When BaNiSn2 (space group R-3m) is calculated with r2SCAN, the volume is 27 Å³ per atom.
We ran r2SCAN on AgZn14Al (space group Amm2) and found that its mean Bader basin volume (Ag) is 19.3 Å³, its mean Bader basin volume (Zn) is 14.7 Å³ and its mean Bader basin volume (Al) is 11.3 Å³.
We ran r2SCAN on Zr2CoGa8 (space group P4/mmm) and found that its colour CIELAB (L*) is 79, its colour CIELAB (a*) is 0.00, its colour CIELAB (b*) is 3 and its colour CIELAB (C*) is 3.
When CrNiPd4 (space group C2/m) is calculated with r2SCAN, the nearest neighbours (Ni–Pd) is 2.66 Å and the nearest neighbours (Cr–Pd) is 2.67 Å.
When Ir3ZnB2 (space group Pmma) is calculated with r2SCAN, the states at the Fermi level per eV per atom of its element (Ir 5d) is 0.42, the states at the Fermi level per eV per atom of its element (Zn 3d) is 0.014 and the states at the Fermi level per eV per atom of its element (B 2p) is 0.092.
When CaCuAu4 (space group C2/m) is calculated with r2SCAN, the reflectance (450 nm) is 50 %, the reflectance (550 nm) is 58 %, the reflectance (633 nm) is 64 % and the reflectance (650 nm) is 64 %.
When Ca2Cu5Zn5 (space group Pmmm) is calculated with r2SCAN, the nearest neighbours (Cu–Zn) is 2.51 Å, the nearest neighbours (Zn–Zn) is 2.57 Å and the nearest neighbours (Ca–Zn) is 2.96 Å.
When C2H7AgN6O (space group P21/c) is calculated with r²SCAN+rVV10, the hole mass (at 12° from [101]) is 0.93 m_e and the hole mass (at 10° from [10−1]) is 1.3 m_e.
We ran r2SCAN on V14WRu (space group Cmmm) and found that its net magnetic moment is 0.0 μB per atom.
When Sn2GeS4 (space group P21/c) is calculated with r²SCAN+rVV10, the volume is 25 Å³ per atom.
When FrSnAs (space group P63mc) is calculated with r²SCAN+rVV10, the mean Bader charge (Fr) is 0.69 e, the mean Bader charge (Sn) is 0.28 e and the mean Bader charge (As) is -0.96 e.
When Sr3Pd20Si6 (space group Fm-3m) is calculated with r2SCAN, the reflectance (450 nm) is 45 %, the reflectance (550 nm) is 48 %, the reflectance (633 nm) is 59 % and the reflectance (650 nm) is 60 %.
When LaMnFeGe2 (space group I-4m2) is calculated with r2SCAN, the electrons per atom (filled shells, Fe 3d) is 6.7, the band centre from the Fermi level (filled shells, Fe 3d) is -2.71 eV, the electrons per atom (filled shells, Ge 4s) is 1.4, the band centre from the Fermi level (filled shells, Ge 4s) is -9.02 eV, the electrons per atom (filled shells, Ge 4p) is 3.2 and the band centre from the Fermi level (filled shells, Ge 4p) is -2.97 eV.
We ran HSE06 on Ag3ReBr2Cl6 (space group C2/m) and found that its calculated band gap is 0.0 eV.
When V3OF7 (space group C2221) is calculated with r²SCAN+U, the bulk modulus is 91 GPa.
We ran r2SCAN on La3Rh2Cu2Ge2Si2 (space group Immm) and found that its nearest neighbours (Cu–Ge) is 2.41 Å, its nearest neighbours (Cu–Si) is 2.43 Å, its nearest neighbours (Rh–Si) is 2.44 Å and its nearest neighbours (La–Ge) is 3.18 Å.
We ran r2SCAN on Zr2Mn5B4 (space group Fmmm) and found that its mean Bader basin volume (Zr) is 13.1 Å³, its mean Bader basin volume (Mn) is 11.6 Å³ and its mean Bader basin volume (B) is 10.6 Å³.
When K2AgGa3F12 (space group R-3m) is calculated with r²SCAN+SOC, the valence spin splitting is 0.00 meV, the valence spin splitting coefficient α is 0.00 eV Å, the conduction spin splitting is 0.00 meV and the conduction spin splitting coefficient α is 0.00 eV Å.
We ran r2SCAN on Sc16O15 (space group R-3m) and found that its volume is 11 Å³ per atom.
When Mn2InCr3Se8 (space group R-3m) is calculated with r2SCAN, the band centre from the valence band top (filled shells, Cr 3d) is -2.39 eV, the electrons per atom (filled shells, Se 4p) is 4.7 and the band centre from the valence band top (filled shells, Se 4p) is -2.98 eV.
When Rb2SrNpS4 (space group P2/m) is calculated with r²SCAN+rVV10, the mean electron effective mass is 9.60 electron masses.
When LiMgHgF6 (space group C2/c) is calculated with r2SCAN, the largest spin moment within a sphere is 0.33 μB and the best other order less best altermagnet is -6.6 meV per magnetic atom.
When FeIr5In4 (space group P4/mmm) is calculated with r2SCAN, the mean Bader charge (Fe) is 0.89 e, the mean Bader charge (Ir) is -0.88 e and the mean Bader charge (In) is 0.88 e.
When MgZrCu4 (space group F-43m) is calculated with r2SCAN, the shear modulus is 61.3 GPa, the Young's modulus is 159 GPa, the Poisson ratio is 0.29, the density is 7.15 g/cm³, the hydrostatic bulk modulus is 128 GPa and the universal anisotropy index is 0.23.
When V3Co2Ga2 (space group R-3m) is calculated with r2SCAN, the field gradient Vzz (Co) is 0.12 ×10²¹ V/m², the field gradient's asymmetry (Co) is 0.00, the quadrupole coupling size (Co) is 1.25 MHz, the highest NQR line (Co) is 0.268 MHz, the field gradient Vzz (Ga) is 3.39 ×10²¹ V/m² and the field gradient's asymmetry (Ga) is 0.00.
We ran r²SCAN+rVV10 on Cs3Na2Br5 (space group Immm) and found that its mean electron effective mass is 0.38 electron masses.
We ran r²SCAN+SOC on Sr2NI (space group R-3m) and found that its valence spin splitting is 0.00 meV, its valence spin splitting coefficient α is 0.00 eV Å, its conduction spin splitting is 0.00 meV and its conduction spin splitting coefficient α is 0.00 eV Å.
We ran r2SCAN on Ti3SnB (space group P63/mmc) (remark: metallic, and in good metals electrons carry most of the heat) and found that its bulk over shear modulus is 1.44, its longitudinal sound speed is 6.50 km/s, its transverse sound speed is 3.91 km/s, its mean sound speed is 4.32 km/s, its Debye temperature is 516 K and its minimum lattice thermal conductivity is 1.3 W/(m K).
We ran HSE06 on SrMgAsF (space group P4/nmm) and found that its calculated band gap is 2.2 eV.
When LaTaO4 (space group P2/c) is calculated with r²SCAN shifted to the HSE06 gap, the refractive index at 589 nm (at 16° from c) is 2.02, the refractive index at 589 nm (along b) is 2.05 and the refractive index at 589 nm (at 23° from a) is 2.15.
When Ca2AgGe3 (space group Fmmm) is calculated with r2SCAN, the mean Bader basin volume (Ca) is 14.8 Å³, the mean Bader basin volume (Ag) is 26.0 Å³ and the mean Bader basin volume (Ge) is 27.0 Å³.
When RbKCaCl4 (space group I4mm) is calculated with HSE06, the calculated least direct gap is 6.34 eV and the calculated band gap with spin-orbit coupling is 6.21 eV.